Simulation summary

r²SCAN run on CaMn₂Te₃ (calcium manganese telluride) (P3̄m1, no. 164) (remark: not the ground state) finished: heat of formation = -0.95 eV per atom
PBE run on ZnTiWO₆ (zinc titanium tungsten oxide) (Cm, no. 8), -1% [100] uniaxial strain (remark: doubtful) finished: hole effective mass (harmonic mean over directions) = 1.900 m_e
PBE run on Ta₅NbC₆ (tantalum niobium carbide) (Cmmm, no. 65) finished: volume per atom = 11.2 Å3/atom
PBE run on L10 NiCu, +4.5% equibiaxial strain in (100), other strain components zero (remark: without LO-TO splitting) finished: highest Γ-point phonon frequency = 216 cm-1
MACE-MPA-0 (machine-learned potential) run on ordered In₀.₅Ga₀.₂₅Al₀.₂₅Sb (P4̄m2, no. 115), +2% [001] uniaxial strain finished: E(ε) − E(0) = 1.444 meV per atom, σ_uniaxial (tensile > 0) = 0.725 GPa
PBEsol run on TaW (Cmmm), +2.4% biaxial strain in the (001) plane finished: volume per atom = 16.9 Å3/atom
PBEsol run on TaMo₃S₆Se₂ (Pm, no. 6), -1% (001) biaxial strain (remark: doubtful) finished: D(E) averaged from about 0.4 eV below to about 0.4 eV above E_F = 0.265 states/eV per atom
WC run on α-cobalt metal (P6₃/mmc, no. 194) (remark: doubtful) finished: Fermi-surface average of v_F = 3.463 10⁵ m/s